Compound & Symmetry & Case & Method & Result \\
\hline
MnNi$_{5}$ intermetallic & Cmmm & - & GGA-PBEsol & net magnetic moment 0.98 μB per atom \\
Ge$_{2}$ZrF$_{8}$ & C2/m & +1% uniaxial strain along [010] & r2SCAN+rVV10 & lattice constant a 9.184 Å; lattice constant b 7.322 Å; lattice constant c 5.046 Å; density 3.930 g/cm³; mean distance to the nearest neighbour 1.962 Å; shortest distance from Zr to its first shell of neighbours 2.018 Å \\